Computed values

Calculations on HgSbAs(11-20) (No. 156) (4.0 Å slab) with DFT (r2SCAN) yield a mean distance to the nearest neighbour of 2.664 Å, a distance between the film's outermost nuclei of 2.194 Å and a shortest distance between two atoms of 2.659 Å.
Calculations on Zn₃Al(11-20) (No. 166) (4.2 Å slab) with DFT (r2SCAN) yield a surface energy of 0.94 J/m2.
Calculations on Ni3In (P63/mmc) with vdW-DF-C09 yield a density of states within about 0.4 eV of the Fermi level of 1.216 states/eV per atom, a spin polarisation near the Fermi level of -16.63 % and a largest spin moment on one atom of 0.151 μB.
With optB86b-vdW, we obtain for Sc₂ZrNiAu₂Al₃ (No. 38) (remark: doubtful: it includes the strain energy of another functional's geometry) a formation energy of -0.74 eV/atom.
With DFT (PBEsol), we obtain for a neutral Cl-on-Br antisite (Cl(Br)) in Rb₂MnCl₅Br (No. 107) (periodic cell with 36 atoms) a net spin moment of the cell of 12 μB and a largest spin moment on one atom of 2.864 μB.
Calculations on Fe₈Al₂Si (No. 12) with HISS yield a theoretical band gap of 0.00 eV.
With hybrid DFT (HSE06), we obtain for Te on the Br site (Te(Br)) in Ba₂AuO₂Br (No. 166) (1/4 substitution) a theoretical widest gap near the Fermi level of 3.192 eV, a theoretical gap between filled and empty levels of 0.000 eV, a net spin moment of the cell of 1 μB and a largest spin moment on one atom of 0.504 μB.
Calculations on Y₂PtAg(110) (No. 123) (5.0 Å slab) with WC (remark: doubtful: it includes the strain energy of another functional's geometry) yield a surface energy of 1.20 J/m2.
Calculations on an isolated sheet of WMo₄S₅Se₅ (No. 8) (2-layer) with EV93 (remark: doubtful) yield an electron affinity of 3.83 eV.
With PBEsol+DMFT, we obtain for VCrRuGa (No. 216) a largest lasting moment of a d shell in the paramagnet of 1.861 μB, a largest instantaneous moment of a d shell of 2.651 μB and a mass enhancement of the quasiparticles of 3.050.
With MS1, we obtain for Fe on the In site (Fe(In)) in delafossite AgInO₂ (No. 166) (14.3% Fe doping) a net spin moment of the cell of 1.074 μB and a largest spin moment on one atom of 1.003 μB.
With DD-RSH-CAM, we obtain for Fr2Ag2HfSe4 (C2) a theoretical widest gap near the Fermi level of 3.234 eV and a theoretical gap between filled and empty levels of 3.234 eV.
Calculations on Ti₂Pd₃(100) (No. 63) (7.0 Å slab) with hybrid DFT (HSE06) yield a theoretical band gap of 0.00 eV.
Calculations on In on the Mg site (In(Mg)) in MgCdZn₄O₆ (No. 6) (1/4 substitution) with WC (remark: doubtful: it includes the strain energy of another functional's geometry) yield a substitution energy of 2.90 eV.
With DFT (PBEsol), we obtain for Ta9Pd25Si2 (Cm) (close pair) a density of states within about 0.4 eV of the Fermi level of 0.489 states/eV per atom.
With r2SCAN+D3(BJ), we obtain for Bi₅SbTe₄S₅ (No. 8) a theoretical band gap of 0.54 eV.
Calculations on In₂Ga₂TeSe₂S (No. 6) with rev-vdW-DF2 yield a hole mass (harmonic mean over directions) of 0.154 m_e, a shear modulus (Hill average) of 14.53 GPa, a Young's modulus (Hill average) of 36.57 GPa, a highest zone-centre vibration of the computed cell of 282.8 cm⁻¹, an energy of mixing from In4TeSe2S and Ga4TeSe2S in the Pm structure of 19.46 meV/atom and a Poisson's ratio (Hill average) of 0.258.
With hybrid DFT (HSE06), we obtain for a neutral native Si interstitial (Siᵢ) in Ge₂Si₃ (No. 74) (periodic cell with 50 atoms) a theoretical widest gap near the Fermi level of 0.815 eV and a theoretical gap between filled and empty levels of 0.000 eV.
With DFT (PBEsol), we obtain for the (101) surface of Ge (P42/mnm) (9.7 Å film, hydrogen-capped) a theoretical smallest direct gap of 1.593 eV.
With SG4, we obtain for TiCu₃Al₂(10-10) (No. 194) (10.6 Å slab) a work function of 4.33 eV.
Calculations on Ta₂Ru₃Al(101) (No. 123) (11.8 Å slab) with AM05 yield a theoretical band gap of 0.00 eV.
With r2SCAN+rVV10, we obtain for an isolated sheet of SnZrO₃ (No. 148) (1 monolayer) a mean distance to the nearest neighbour of 2.108 Å, a height between the outermost atoms of 4.389 Å and a lattice constant a of 5.419 Å.
Calculations on Cd on the In site (Cd(In)) (site 1 of 2) in ThIn₂PbTe₄ (No. 10) (1/8 substitution) with hybrid DFT (HSE06) yield a theoretical gap between filled and empty levels of 0.000 eV.
Calculations on an isolated sheet of MgAl₂Se₄ (No. 166) (1 monolayer) with r2SCAN+D3(BJ) yield an electron affinity of 3.20 eV.